Calculated properties

crystal  system  theory  remark  Maxwellian EII rate coefficient at kT_e = 2 eV [m³/s]  Maxwellian EII rate coefficient at kT_e = 3 eV [m³/s]  Maxwellian EII rate coefficient at kT_e = 5 eV [m³/s]  Maxwellian EII rate coefficient at kT_e = 10 eV [m³/s]
gaseous La(OH)(OEt)2  name: diethoxo(hydroxo)lanthanum  binary-encounter-Bethe (BEB) theory on G0W0 levels//ωB97X-D3(BJ)  not checked against measurements  7.1e-16  5.4e-15  3.3e-14  1.7e-13